First-principles data

According to PET-OMat-S (machine-learned potential), rhombohedral ordered Ga$_{0.8}$Al$_{0.2}$As$_{0.6}$Sb$_{0.4}$(11-20) (R3m) (6.2 Å thick film) has a surface energy of 0.5 J/m².
According to BLYP, the (11-20) surface of Ru2CoNi2Al3 (R3m) (10.2 Å film) (remark: doubtful: it includes the strain energy of another functional's geometry) has a surface energy of 1.5 J/m².
At the BEEF-vdW level, orthorhombic Ga$_{6}$VTi$_{5}$(001) (Immm) (17.5 Å thick film) (remark: doubtful: it includes the strain energy of another functional's geometry) shows a surface energy of 1.4 J/m².
At the PET-OMat-S (machine-learned potential) level, orthorhombic NiRhMo$_{2}$(110) (Pmmm) (6.6 Å thick film) shows a surface energy of 2.3 J/m².